Computed values

Task: estimate the DFT-r2SCAN result for a (101̄1)-oriented surface of WB₄ in P6₃/mmc.
Answer: surface energy σ 3.05 J/m²

Q: What does DD-r2SCANH with spin-orbit coupling give for KCuZrSe₃ in Cmcm?
A: The energy by which the lowest direct gap exceeds the band gap with the DD-r2SCANH functional is 0.00 eV.

Task: estimate the DFT-r2SCAN result for a (110)-oriented surface of Rb₃BiO₃ in P2₁3.
Answer: E_vac − E_VBM 3.88 eV

Q: What does r2SCAN+rVV10 give for Bi₅Nb₃O₁₅ in Pnc2?
A: The formation energy per atom is -2.13 eV per atom.

Task: estimate the DFT-HSE06 result for CaB₂C₆ in P6/mmm.
Answer: computed energy gap 0.00 eV

Q: What does r2SCAN+rVV10 give for Ruddlesden-Popper Ba₄Zr₃S₁₀ in I4/mmm?
A: The total magnetic moment per atom is 0.00 μ_B/atom.

Q: What does perturbation theory (r2SCAN) give for LuAsO₄ in I4₁/amd?
A: The electronic contribution to the dielectric constant as entered in AMSET is 3.4.

Q: What does DFT-PBEsol give for Li₂BaPb₃ in P6/mmm?
A: The V/N is 27.6 Å³/atom.

Q: What does DFT-r2SCAN give for Rb₂Cd(CO₃)₂ in R3̄m?
A: The bulk modulus B is 52 GPa.

Task: estimate the Meep, on r2SCAN result for Nd₅AlSe₄ in I4/m.
Answer: wire-grid polarisation extinction ratio for 365 nm light 11.3 dB and wire-grid polarizer transmittance at 365 nm 64 %

Q: What does BSE on r2SCAN give for LaVO₄ in P2₁/c (element: O)?
A: The BSE depth of the lowest-energy O K-edge XAS peak below the CBM is 2.6 eV and the X-ray linear dichroism (XLD) at the oxygen K edge is 2.79 Mb.

Q: What does r2SCAN+rVV10 give for a (101)-oriented surface of Cd₂SnSe₄ in I4̄?
A: The surface energy σ is 0.60 J/m².